r2SCAN run on bare Si0.5Ge0.5(100), with buckled dimers (p(2×2)), recoil ejection of Ge from the surface, kick along the outward normal to the Ge atom, which has 1 Ge-Ge and 2 Ge-Si bonds to the surface and lies 0.01 Å below the highest atom, 1.22 nm² cell at 0 K (remark: Bader's method divides the host's own bonds unreliably) finished: pre-kick Bader charge of the kicked Ge = 0.01 e, mean Bader charge on the bonded Ge neighbors before the kick = -0.13 e, mean Bader charge on the bonded Si neighbors before the kick = 0.07 e